{"formula": "α-cristobalite SiO2(101) with 4.9 single silanols per nm²", "case": "band of the O-H stretch of hydrogen-bonded OH bonded to Si (one mode per cell) at the reacting site after the step O-Hf(C5H5)(NMe2)(OH)* + H2O → O-Hf(C5H5)(OH)2* + HNMe2 (earlier: HfCp(NMe2)3 binds at O-H and loses NMe2 as HNMe2, then H2O replaces the grafted group's NMe2 with OH, releasing HNMe2), 1.6 nm² cell", "xc": "r²SCAN+rVV10", "remark": "such values missed their lab check in r2SCAN+rVV10; the product may have lower forms", "vibrational frequency in the harmonic approximation [1/cm]": 3374, "ω_harm (D in place of H) [1/cm]": 2463}